r2SCAN run on amorphous In-Zn oxide (In:Zn = 1:2), In atom (neighbours O at 2.10, 2.17, 2.21, 2.23, 2.28 and 2.31 Å; H at 2.30 Å; nearest metal Zn at 3.03 Å; 2.3 Å from the defect) at interstitial H (charge 0; as H on metal; nearest metals Zn at 1.7 Å, Zn at 1.8 Å, In at 2.3 Å, In at 2.7 Å and Zn at 3.5 Å) (remark: a learned potential made the glass; this method's Ga and In couplings were 30 to 70% too small in two measured radicals; the isotropic part lacks core polarization; this form is never the stable one in HSE06) finished: Fermi contact term for ¹¹⁵In = -85.0 MHz, principal ¹¹⁵In hyperfine coupling constant of least magnitude = -80.0 MHz, intermediate-magnitude principal value of the ¹¹⁵In hyperfine tensor = -86.0 MHz, ¹¹⁵In HFCC (largest-magnitude principal component) = -88.0 MHz
PBEsol + Landauer transport run on F solute occupying an interstitial site at a Σ75 (3 -4 0)/(2 -11 10) asymmetric boundary in bcc Mo, θ = 52.2°, ML-potential energy ranking 3 of 129 (1 = lowest energy), solute loading 0.67 atoms per nm² (remark: the same calculation in r2SCAN missed its lab check on pure metals' clean boundaries) finished: ΔγGB (specific resistance change from the clean GB) = 0.025 fΩ m², specific resistance = 0.931 fΩ m², mean electron reflection probability for incidence from the (3 -4 0) grain = 53.4 %, mean electron reflection probability for incidence from the (2 -11 10) grain = 52.7 %, Landauer G/A = 0.5704 ×10¹⁵ S/m²
PBE0-D3(BJ) run on gaseous PEtCl2 finished: distance from the central P to the ligand C atom = 1.835 Å, distance from the central P to the ligand Cl atom = 2.063 Å, q(P) of the central atom, IAO = 0.66 e, central-atom P charge from Bader charge analysis = 1.57 e
r2SCAN-D4/SMD//B3LYP-D4 run on breaking of the Ge-O bond in a cluster model of SiGe oxide, Ge(OH)₂F-OSiH₃, on reaction with HCl in the aqueous phase, 3 additional explicit water molecules, 1 M preassociated etchant, associative pathway (remark: this method missed its lab check; in ωB97M-V/SMD it lies below a neighboring minimum, so is no barrier from that side) finished: Gibbs free energy change from the isolated reactants to the second transition state (hydrogen transfer) at 25 °C = 12.5 kJ mol⁻¹
r2SCAN+rVV10 run on one Ti atom on free-standing monolayer 1H-MoSe2 with a vacancy of one Mo and all its six Se neighbours (remark: not checked against measurements; may not be converged; the empty opening is metastable; a trap on the path costs more to leave; leaving the opening costs more) finished: penetration barrier through the sheet from the landing site = 0.35 eV
RPBE run on tetragonal Os2Al3 (No. 139), chlorine substituting for aluminum, Al 2a site (remark: not checked against measurements) finished: formation energy relative to the most stable Cl site in the extreme Os-rich limit, where a native defect has zero formation energy = 1.42 eV, formation energy relative to the most stable Cl site in the extreme Al-rich limit, where a native defect has zero formation energy = 2.50 eV, formation energy above that of the most favorable Cl site, for chemical potentials at the middle of their allowed range = 1.42 eV
r2SCAN-D4//PBE0-D3(BJ) run on the gas-phase reaction [HfCl4]2 → 2 HfCl4 (remark: not checked against measurements) finished: ΔH_diss at 298 K = 29.0 kJ mol⁻¹
ωB97X-D3(BJ) run on pre-reactive complex for the oxidative addition reaction RhCl(PF₃) + NH₃ → RhH(NH₂)Cl(PF₃) in the gas phase, triplet spin state finished: ΔS with respect to the free reactants at 298 K and 1 bar = -124.6 J/(mol K), Hirshfeld partial charge summed over the first reactant's atoms = -0.20 e, Nα − Nβ on the first reactant fragment = 1.90